Calculated properties

With r²SCAN, we obtain for the (11-23) surface of Dy$_2$Ir$_3$Al (R-3m) a vacuum work function of 3.83 eV. With r²SCAN+U, we obtain for NaCuO$_2$ (sodium cuprate(III)) (Pnma) a ΔH$_f$ of -1.14 eV atom⁻¹. Calculations on Mn3Fe5O12 (R-3) (gap: own, wavelength: 589, thickness: 500) with r²SCAN+U with independent particles and r²SCAN+U's gap, at long wavelengths yield a n(0) (IPA) of 2.50 and an IPA birefringence Δn(0) in the static limit of 0.105. Calculations on Li$_3$ScTiV$_3$Co$_5$Ge$_5$ (Cm) with r²SCAN+rVV10 yield a shear modulus of 100 GPa and a modulus of elasticity in tension of 249 GPa. Calculations on MgBi$_2$ (I4/mmm) with optB86b-vdW yield a magnetic moment of 0.00 μB/atom. Calculations on La2BeO4 (Pnma) with r²SCAN yield a shear modulus of 46 GPa and a modulus of elasticity in tension of 120 GPa. Calculations on K$_4$CdBi$_2$ (R-3m) with r²SCAN yield a shear modulus of 5 GPa and a modulus of elasticity in tension of 14 GPa. With r²SCAN, from the Fermi surface, we obtain for Zr$_5$S$_8$ (R-3m) an average plasma frequency of 3.66 eV.